AlSc6Sn in P4/mmm, neutral aluminum-on-scandium antisite (Al_Sc) (next to 8 Sc and 4 Sn), 32-atom supercell, elemental reference states | DFT-HSE06 (remark: doubtful: it includes the strain energy of another functional's geometry) | energy of formation: -0.54 eV
In7AsSb6 in R3m, neutral Sb vacancy (site 4 of 6), 42-atom cell, from the pure elements | DFT-r2SCAN | energy of formation: 2.64 eV
GeHfY in P4/nmm, neutral yttrium-on-hafnium antisite (Y_Hf), 24-atom supercell, elemental reference states | PET-OMat-S (machine-learned potential) | energy of formation: 0.42 eV
Al2As3In2P in Amm2, neutral arsenic monovacancy (V_As) (site 1 of 2), 32-atom supercell, elemental reference states | optB86b-vdW (remark: doubtful: it includes the strain energy of another functional's geometry) | energy of formation: 2.79 eV
AsGa7P6 in R3m, neutral gallium-on-phosphorus antisite (Ga_P) (site 1 of 6), 42-atom supercell, elemental reference states | DFT-r2SCAN | energy of formation: 2.83 eV
GaMgPd5 in P4/mmm, neutral palladium monovacancy (V_Pd) (11-fold site), 28-atom supercell, elemental reference states | PET-OMat-S (machine-learned potential) | energy of formation: 1.12 eV
InPt9Sn2 in P4/mmm, neutral tin monovacancy (V_Sn), 24-atom supercell, elemental reference states | SCAN+rVV10 (remark: doubtful: it includes the strain energy of another functional's geometry) | energy of formation: 2.95 eV
Cd2Zn5S6Se in R3m, neutral Cd-on-Zn antisite (site 1 of 5), 42-atom cell, from the pure elements | DFT (LDA) (remark: doubtful: it includes the strain energy of another functional's geometry) | energy of formation: 0.12 eV
N2PbTi4Zn in P-6m2, neutral titanium monovacancy (V_Ti) (site 1 of 2), 32-atom supercell, elemental reference states | BEEF-vdW (remark: doubtful: it includes the strain energy of another functional's geometry) | energy of formation: 2.98 eV
C2GaHf3 in P63/mmc, neutral interstitial nitrogen (N_i), 36-atom supercell, elemental reference states | DFT-HSE06 (remark: doubtful: it includes the strain energy of another functional's geometry) | energy of formation: -0.17 eV
LaCu4Ga6 in P-6m2, neutral Cu vacancy (9-fold site), 33-atom cell, from the pure elements | DFT-r2SCAN | energy of formation: 0.43 eV
MoSSe7W3 in Pm, neutral tungsten monovacancy (V_W) (site 2 of 3), 24-atom supercell, elemental reference states | DFT-HSE06 (remark: doubtful: it includes the strain energy of another functional's geometry) | energy of formation: 5.41 eV
Cl2Co3O10Se4 in C2/m, neutral oxygen monovacancy (V_O) (site 2 of 3), 38-atom supercell, elemental reference states | DFT-r2SCAN | energy of formation: 2.72 eV
As5B6Sb in Pm, neutral arsenic monovacancy (V_As) (site 4 of 5), 48-atom supercell, elemental reference states | PET-OMat-S (machine-learned potential) | energy of formation: 5.74 eV
Pd6PtRh in P4/mmm, neutral palladium monovacancy (V_Pd) (next to 8 Pd and 4 Pt), 32-atom supercell, elemental reference states | DFT-HSE06 (remark: doubtful: it includes the strain energy of another functional's geometry) | energy of formation: 1.50 eV
MgCo in Fd-3m, neutral N interstitial, 24-atom cell, Mg-rich | DFT-HSE06 (remark: doubtful: it includes the strain energy of another functional's geometry) | energy of formation: -0.78 eV